Calculated properties

Compound & Symmetry & System & Functional & Result & experimental value \\
\hline
CaCoTc2O6 & R3 & start: r²SCAN & spin-polarised G₀W₀@r2SCAN & energy of the lowest unoccupied d state above the CBM (G0W0 from r2SCAN) 0.00 eV & - \\
RhAsS & F$\bar{4}$3m & - & r2SCAN meta-GGA & bulk modulus B 145 GPa & - \\
Mg5In & Cm & - & r2SCAN meta-GGA & volumetric mass density 2.83 g/cc; energy above the convex hull of competing phases 39 meV atom⁻¹; cohesive energy per atom 1.86 eV/atom; density of states at the Fermi level 0.37 per eV per atom & - \\
Fe3PdN & Pm-3m & transition: Curie & PBE linear response & Curie-Weiss temperature from linear response 1230 K; magnon band width W$_{mag}$ (linear-response method) 343 meV & - \\
vanadium rhenium oxide VRe$_{2}$O$_{9}$ & Cmc2$_{1}$ & - & constrained RPA (on r2SCAN's bands without spin) & ion-to-ion electron-transfer cost over the orbitals' spread due to hopping 3.98; correlation strength U/W of the frontier d bands from constrained RPA 5.25; cRPA Hubbard U for the frontier d bands 2.9 eV & - \\
Cs$_{3}$Ba$_{2}$SbBr$_{4}$ & R$\bar{3}$m & - & r2SCAN meta-GGA & volume per atom 46.2 Å³/atom & - \\
intermetallic Th$_{3}$CoIr$_{2}$Ga$_{3}$ & P$\bar{6}$2m & spin-unpolarized & r2SCAN meta-GGA & formation enthalpy -0.81 eV/atom & - \\
tantalum copper aluminum silicide Ta$_{4}$Cu$_{3}$Al$_{3}$Si$_{2}$ & Amm2 & - & DFT (PBE) & volume per atom 14.3 Å³/atom & - \\
barium magnesium oxide Ba$_{2}$MgO$_{3}$ & Cmc2$_{1}$ & - & r2SCAN meta-GGA & volumetric mass density 5.12 g/cc; cohesive energy per atom 5.14 eV/atom & - \\
barium lead germanide Ba$_{6}$PbGe$_{2}$ & P$\bar{6}$2m & - & r2SCAN+rVV10 & bulk modulus B 25 GPa & - \\
sodium manganese oxide Na$_{3}$Mn$_{2}$O$_{5}$ & P$\bar{1}$ & gap: HSE06, wavelength: 589, thickness: 500 & r2SCAN+U with independent particles and HSE06's gap, where absorption reaches 1 per μm & optical absorption edge taken at α = 1 μm⁻¹ 2.71 eV & - \\
cerium iridium platinum boride CeIrPtB$_{2}$ & Fdd2 & - & DFT (PBE) & formation enthalpy -0.62 eV/atom & - \\
iron niobium iodide FeNbI$_{6}$ & P$\bar{3}$1m & - & HSE06 hybrid DFT & HSE06 band gap 1.04 eV & - \\
iron titanium oxide FeTiO$_{4}$ & I4$_{1}$md & - & r2SCAN+U & volume per atom 10.3 Å³/atom & - \\
copper telluride Cu$_{2}$Te & R$\bar{3}$m & - & rev-vdW-DF2 & formation enthalpy -0.01 eV/atom & Cu2Te (phase not stated): formation enthalpy -10 kcal/mol (298 K) \\
Mg6Bi2PN & Fm-3m & - & r2SCAN+rVV10 & bulk modulus B 67 GPa & - \\